## CaMgFeTe3 (space group P-1, no. 2)
r2SCAN results
atomic volume: 31.2 Å3/atom

## TiGeMoO6 (space group P-42_1m, no. 113)
r²SCAN+U results
atomic volume: 10.5 Å3/atom